Computed values

| crystal | symmetry | case | method | remark | surface energy γ [J/m^2] |
|---|---|---|---|---|---|
| YCoC2 (yttrium cobalt carbide) | Amm2 | (0 1 0)-oriented surface, film 4.5 angstroms in thickness | PET-OMat-S (machine-learned potential) | - | 2.2 |
| HfTiN (hafnium titanium nitride) | Pmn21 | (1 0 0)-oriented surface, film 7.8 angstroms in thickness | PBE | doubtful: it includes the strain energy of another functional's geometry | 2.4 |
| ScTaRu2Si2 (scandium tantalum ruthenium silicide) | Pmn21 | (1 0 0)-oriented surface, film 4.0 angstroms in thickness | PBE | - | 2.1 |
| delafossite LaCuO2 | R-3m | (11-20) surface, 7.7 Å film | LDA | - | 0.9 |